First-principles data

rev-vdW-DF2//r2SCAN+rVV10 gives adsorbed NH2 on Si(111):CH3 with every surface Si site bearing one CH3 (intact molecule, surface coverage 0.87 nm^-2) (remark: not checked against measurements; at best metastable, as a reacted form is lower in r2SCAN+rVV10; a bond of the surface opens) an E_slab+ads − E_slab − E_ads,free of -0.38 eV. r2SCAN-D4//ωB97X-D3(BJ) predicts that gaseous ReCl (name: rhenium monochloride) (remark: not checked against measurements) has a VDE (anion) of 1.62 eV.